rhombohedral CsRbHCl (112̄0) in R3m, #160, 9.1 Å slab | r2SCAN meta-GGA | theoretical minimum direct band gap: 3.305 eV
orthorhombic WTiV₂O₈ in Cmmm, #65, Fe substituting for vanadium, site fraction 1/4 | r2SCAN meta-GGA | a-axis lattice constant: 6.449 angstrom | unit-cell edge length b: 6.627 angstrom | length of lattice vector c: 5.948 angstrom | mean distance between the dopant and its 6 nearest neighbours: 2.024 angstrom | ΔV/V (per-atom volumes): 1.073 %
orthorhombic Cd₃ZnSSe₃ in Amm2, #38 | TASK | theoretical largest eigenvalue gap in the neighborhood of the Fermi level: 2.199 eV | theoretical electronic gap between occupied and empty levels: 2.199 eV
rhombohedral Ti₃VTe₆ in R3̄, #148 | HSE06 hybrid DFT (remark: doubtful) | largest atomic spin magnetic moment: 2.369 μB
D022 VAl3 in I4/mmm, Be substituting for Al (site 2 of 2), 1 in 27 | HSE06 hybrid DFT | electronic DOS in a window of about ±0.4 eV centered on the Fermi energy: 0.241 states/eV per atom
tetragonal Mg₄MnSTe₄ in I4̄, #82 | PET-OMat-S+D3(BJ) (machine-learned potential) | softest optical mode frequency at q = 0 (negative if unstable): 52.73 1/cm
monoclinic CsRbLiSb in P2₁/m, #11 | DFT (PBEsol) (remark: doubtful: two programs disagree under PBEsol) | m_h* (harmonic average over directions): 1.623 m0
Nb2Te3 in C2/m | DFT (PBEsol) | cell volume per atom: 23 Å³/atom